Computed values

DFT-r2SCAN predicts that NbP3O10 [P21/c] has an energy of formation of -2.39 eV/atom. optB86b-vdW gives LuThO3I [P4/nmm] an energy of formation of -3.40 eV/atom.